Crystal & Space group & Case & Functional & Remark & Result \\
\hline
LiCuGa$_2$Se$_4$ & I$\bar{4}$2m & at the lattice parameters of LiCuAl$_2$Se$_4$ & PET-OMat-S (machine-learned potential) & - & lowest optical-branch frequency at the BZ center (negative for an imaginary mode) 65.30 cm^-1 \\
Fe$_2$Co$_3$Ge & P$\bar{3}$m1 & - & HSE & - & lowest optical-branch frequency at the BZ center (negative for an imaginary mode) 185.2 cm^-1 \\
karelianite (divanadium trioxide) & - & - & MACE-MPA-0 (machine-learned potential) & doubtful: it relaxed to a cell whose proportions differ from the given one's by over 8% & lowest optical-branch frequency at the BZ center (negative for an imaginary mode) 159.4 cm^-1 \\
Sc2CuAgSn2S6 & Cm & +2% uniaxial strain along [100] & GGA-PBEsol & - & lowest optical-branch frequency at the BZ center (negative for an imaginary mode) 33.72 cm^-1 \\
Ba$_2$TiS$_2$Se$_2$ & I4/mmm & - & PET-OMat-S (machine-learned potential) & - & lowest optical-branch frequency at the BZ center (negative for an imaginary mode) -105.8 cm^-1 \\
Sn$_3$Se$_4$ & C2/m & - & r²SCAN & - & lowest optical-branch frequency at the BZ center (negative for an imaginary mode) 48.12 cm^-1 \\
Ca$_2$PdAu & Fm$\bar{3}$m & - & PET-OMat-S (machine-learned potential) & - & lowest optical-branch frequency at the BZ center (negative for an imaginary mode) 48.37 cm^-1 \\
AlBP2 & P3m1 & +0.5% uniaxial strain along [1-100] & r²SCAN & - & lowest optical-branch frequency at the BZ center (negative for an imaginary mode) 138.2 cm^-1; Tr(κ$_L$)/3 at 300 K 55.49 W/mK; κ$_{lat}$ ⊥ c at 300 K 56.00 W/mK; lattice thermal conductivity κ$_L$ along c at 300 K 54.46 W/mK; isotopically pure lattice thermal conductivity κ$_{pure}$ at 300 K, averaged over x, y and z 56.24 W/mK \\
Ti$_2$CuAl$_3$ & R$\bar{3}$m & - & HSE & - & lowest optical-branch frequency at the BZ center (negative for an imaginary mode) 117.2 cm^-1 \\
Sc$_3$N$_2$ & P$\bar{3}$m1 & biaxially strained by +0.5% in the (0001) plane & GGA-PBEsol & - & lowest optical-branch frequency at the BZ center (negative for an imaginary mode) 152.6 cm^-1 \\
dizinc stannate (Zn$_2$SnO$_4$) & I$\bar{4}$2m & - & GGA-PBEsol & - & lowest optical-branch frequency at the BZ center (negative for an imaginary mode) 121.8 cm^-1; Tr(κ$_L$)/3 at 300 K 7.080 W/mK; κ$_{lat}$ ⊥ c at 300 K 5.229 W/mK; lattice thermal conductivity κ$_L$ along c at 300 K 10.78 W/mK; isotopically pure lattice thermal conductivity κ$_{pure}$ at 300 K, averaged over x, y and z 7.223 W/mK \\
CdHg$_4$Se$_3$Te$_2$ & Imm2 & biaxially strained by +0.8% in the (001) plane & r²SCAN & - & lowest optical-branch frequency at the BZ center (negative for an imaginary mode) 14.16 cm^-1 \\